DFT results

Zn* on Ir(111) with 15.5 pre-adsorbed Zn* per nm², 1.03 nm² cell by optB88-vdW//rev-vdW-DF2 (remark: the same calculation in rev-vdW-DF2 missed its lab check on clean surfaces) => adsorption energy (negative if bound) -0.40 eV, change in adsorption energy from the clean surface (positive if weaker) 1.27 eV